Simulation summary

VRhSn$_2$Te$_6$, two-dimensional crystal by PBE -> mean distance to the nearest neighbour 2.743 Å, height between the outermost atoms 3.450 Å, lattice constant a 7.051 Å, mean distance from Sn to its 4 nearest neighbours 2.820 Å
rhombohedral Sb2SSeTe [R3m, No. 160], 2D form, layer count 3 by PBE+D3(BJ) -> mean distance to the nearest neighbour 2.826 Å, height between the outermost atoms 25.91 Å, mean spacing of the layers 9.442 Å
orthorhombic copper diselenide, (100) surface, 7.4 Å film by PBEsol -> mean distance to the nearest neighbour 2.367 Å, distance between the film's outermost nuclei 6.853 Å, shortest distance between two atoms 2.349 Å
theta-aluminum(III) oxide, (100) surface, 22.9 Å film by PBEsol -> mean distance to the nearest neighbour 1.791 Å, distance between the film's outermost nuclei 21.08 Å, shortest distance between two atoms 1.752 Å
cubic CsO$_4$Cl, (110) surface, 8.6 Å film by PBE (remark: doubtful: the cell's symmetry or starting geometry may have kept it from a lower structure) -> mean distance to the nearest neighbour 1.776 Å, distance between the film's outermost nuclei 7.972 Å
Sc$_2$InBN$_4$ [Cm], (010) surface, 6.9 Å film by PBEsol -> mean distance to the nearest neighbour 1.755 Å, distance between the film's outermost nuclei 6.184 Å, shortest distance between two atoms 1.456 Å
ordered NbAs$_{0.5}$P$_{0.5}$ [Imm2], (010) surface, 6.9 Å film by PBE -> mean distance to the nearest neighbour 2.515 Å, distance between the film's outermost nuclei 5.614 Å, shortest distance between two atoms 2.470 Å
marcasite-type ruthenium diphosphide, (100) surface, 7.7 Å film by PBEsol -> mean distance to the nearest neighbour 2.239 Å, distance between the film's outermost nuclei 6.712 Å, shortest distance between two atoms 2.207 Å
In3AsSb2 [I-4m2], (100) surface, 9.2 Å film by PBE -> mean distance to the nearest neighbour 2.767 Å, distance between the film's outermost nuclei 7.592 Å, shortest distance between two atoms 2.650 Å
C49 titanium disilicide, (001) surface, 5.3 Å film by PBEsol -> mean distance to the nearest neighbour 2.476 Å, distance between the film's outermost nuclei 3.747 Å, shortest distance between two atoms 2.374 Å
TiZnAs$_2$S$_8$ [C2], two-dimensional crystal, 2 layers by r²SCAN+D3(BJ) -> mean distance to the nearest neighbour 2.197 Å, height between the outermost atoms 10.00 Å, mean spacing of the layers 6.136 Å
TaHfB$_2$ [P4/mmm], (110) surface, 9.3 Å film by r2SCAN -> mean distance to the nearest neighbour 2.301 Å, distance between the film's outermost nuclei 7.379 Å, shortest distance between two atoms 2.190 Å